{"formula": "Hf1 Ni4 Sb4 Zr2", "sg": "I-42m", "xc": "r²SCAN", "rms displacement along one axis at 0 K (Hf) [Å]": 0.029, "rms displacement along one axis at 0 K (Zr) [Å]": 0.034, "rms displacement along one axis at 0 K (Ni) [Å]": 0.040, "rms displacement along one axis at 0 K (Sb) [Å]": 0.033}
{"formula": "sodium dimolybdate", "sg": "Cmce", "xc": "r²SCAN", "rms displacement along one axis at 0 K (Na) [Å]": 0.069, "rms displacement along one axis at 0 K (Mo) [Å]": 0.037, "rms displacement along one axis at 0 K (O) [Å]": 0.064}
{"formula": "alpha′-Ag3In", "sg": "Pm-3m", "xc": "r²SCAN", "rms displacement along one axis at 0 K (Ag) [Å]": 0.044, "rms displacement along one axis at 0 K (In) [Å]": 0.041}
{"formula": "trilayer nickelate La438", "xc": "r2SCAN+U", "rms displacement along one axis at 0 K (La) [Å]": 0.033, "rms displacement along one axis at 0 K (Ni) [Å]": 0.043, "rms displacement along one axis at 0 K (O) [Å]": 0.059}
{"formula": "O4 Sr2 Tc1", "sg": "I4/mmm", "xc": "r²SCAN", "rms displacement along one axis at 0 K (Sr) [Å]": 0.040, "rms displacement along one axis at 0 K (Tc) [Å]": 0.029, "rms displacement along one axis at 0 K (O) [Å]": 0.060}
{"formula": "C2 Hf2 Zr1", "sg": "R-3m", "xc": "r²SCAN", "rms displacement along one axis at 0 K (Hf) [Å]": 0.028, "rms displacement along one axis at 0 K (Zr) [Å]": 0.031, "rms displacement along one axis at 0 K (C) [Å]": 0.052}
{"formula": "Na1 Nd1 O8 S2", "sg": "P-1", "xc": "r²SCAN", "rms displacement along one axis at 0 K (Na) [Å]": 0.075, "rms displacement along one axis at 0 K (Nd) [Å]": 0.033, "rms displacement along one axis at 0 K (S) [Å]": 0.042, "rms displacement along one axis at 0 K (O) [Å]": 0.063}
{"formula": "Ag5 B1 S4", "sg": "Pmmn", "xc": "r²SCAN", "rms displacement along one axis at 0 K (Ag) [Å]": 0.050, "rms displacement along one axis at 0 K (B) [Å]": 0.060, "rms displacement along one axis at 0 K (S) [Å]": 0.053}
{"formula": "WC-type MoN", "sg": "P-6m2", "xc": "r²SCAN", "rms displacement along one axis at 0 K (Mo) [Å]": 0.031, "rms displacement along one axis at 0 K (N) [Å]": 0.054}
{"formula": "Zn(NO3)2·2H2O", "sg": "P2_1/c", "xc": "r2SCAN+rVV10", "rms displacement along one axis at 0 K (Zn) [Å]": 0.048, "rms displacement along one axis at 0 K (N) [Å]": 0.056, "rms displacement along one axis at 0 K (H) [Å]": 0.150, "rms displacement along one axis at 0 K (O) [Å]": 0.069}
{"formula": "O4 Ti1 W1", "sg": "P2/m", "xc": "r2SCAN+U", "rms displacement along one axis at 0 K (Ti) [Å]": 0.043, "rms displacement along one axis at 0 K (W) [Å]": 0.027, "rms displacement along one axis at 0 K (O) [Å]": 0.054}
{"formula": "G-phase Hf6Co7Al16", "xc": "r²SCAN", "rms displacement along one axis at 0 K (Hf) [Å]": 0.031, "rms displacement along one axis at 0 K (Co) [Å]": 0.040, "rms displacement along one axis at 0 K (Al) [Å]": 0.047}